[SCAN+rVV10] Rb1 S2 Yb1 (space group P63/mmc, No. 194) (remark: 4f levels left out): hole mass (harmonic mean over directions) = 0.643 m_e
[r2SCAN+D3(BJ)] C6H12N2S4 (space group P-1, No. 2) (remark: doubtful): hole mass (harmonic mean over directions) = 2.117 m_e
[r2SCAN] Ag1 Al1 Ge1 S4 (space group I-4, No. 82), +1% axial strain in the [001] direction: volume = 22.7 Å³/atom
[PBEsol] Ag1 Al3 Ni1 (space group Cm, No. 8): density = 5.531 g/cm³, mean distance to the nearest neighbour = 2.486 Å, lattice constant a = 10.38 Å, lattice constant b = 2.759 Å, lattice constant c = 6.558 Å, β of the conventional cell = 127.7 °
[HSE06] Bi2 O8 P1 Ta1 (space group P2/c, No. 13): computed band gap = 5.09 eV
[r2SCAN] Ga1 Ni1 Se2 (space group P-4m2, No. 115), under an applied pressure of 3 GPa: computed band gap = 0.00 eV
[HSEsol] Ru2VO6 (space group Cmmm): computed band gap = 0.00 eV
[PBEsol] Au2 In2 Sb1 Sn1 (space group R3m, No. 160): lowest optical phonon at the zone centre (negative if imaginary) = 32.02 cm⁻¹